First-principles data

Crystal, Case, Method, Remark, Bader charge of Nb [e], Net spin moment [μB]
"interstitial Nb atom in amorphous hydrogenated silicon carbonitride, a-SiCN:H, containing 39 at.% H", "charge state +2, ground-state site in each structural model, averaged over models", r2SCAN meta-GGA, the glass is a bond-switching model, 1.81, 1